* palladium monoselenide (PdSe) [Fm-3m]: DFT-PBE (remark: doubtful: it includes the strain energy of another functional's geometry) energy relative to the P42/m phase 99.39 meV atom⁻¹